crystal	symmetry	system	functional	distance from the Pt atom to its nearest neighbour, P (charge +2) [Å]	distance from the Pt atom to its nearest neighbour, P (charge +1) [Å]	distance from the Pt atom to its nearest neighbour, P (charge 0) [Å]
cubic InP	No. 216	Pt_i defect	r2SCAN+rVV10	2.30	2.38	2.44